First-principles data

With r²SCAN, we obtain for Ce2MgB6C3 (P6/mmm, No. 191) a magnetic moment of 0.0 μB per atom.
With GGA-PBE, we obtain for SbOF (antimony(III) oxyfluoride) (Cc, No. 9) a density of 4.63 g/cm³, an energy above competing phases of 39 meV/atom and a cohesive energy of 4.07 eV/atom.
Calculations on PbBiO2Cl (I4mm, No. 107) with r2SCAN+rVV10 yield a density of 8.41 g/cm³, an energy above competing phases of 9 meV/atom and a cohesive energy of 4.02 eV/atom. Measurements on PbBiO2Cl (perite, Cmcm) find a density of 8.16 g/cm³.
Calculations on BaLu2O4 (Fd-3m, No. 227) with HSE yield a calculated least direct gap of 4.93 eV.
With r2SCAN+U, we obtain for cubic manganese hexafluorozirconate (Fm-3m, No. 225) a density of 3.08 g/cm³ and an energy above competing phases of 17 meV/atom. Measurements on it find a density of 3.177 g/cm³ (cubic, ordered ReO3 type, X-ray density).
Calculations on Ce2ScB6C3 (P6/mmm, No. 191) with r²SCAN yield a shear modulus of 143 GPa and a Young's modulus of 337 GPa.
With r²SCAN, we obtain for Li4MoO5 (P-1, No. 2) a bulk modulus of 87 GPa.
With r²SCAN, we obtain for SrNiH2O (P4/mmm, No. 123) a density of 5.31 g/cm³, an energy above competing phases of 75 meV/atom and a cohesive energy of 3.96 eV/atom.
With r²SCAN, we obtain for PtAu7In2 (Cmmm, No. 65) (NSP calculation) a density of 16.77 g/cm³, a cohesive energy of 3.58 eV/atom and a states at Fermi level of 0.353 per eV per atom.
Calculations on Zr6RuSi2 (I4/m, No. 87) with r²SCAN yield a volume of 20 Å³ per atom.
Calculations on BaBiAuO2 (P21/m, No. 11) with r2SCAN+rVV10 yield a formation energy of -1.5 eV per atom.
With r2SCAN+U, we obtain for Cs2MgMnF6 (P4/mmm, No. 123) a lead of parallel spins over the best other order of -7 meV per magnetic atom.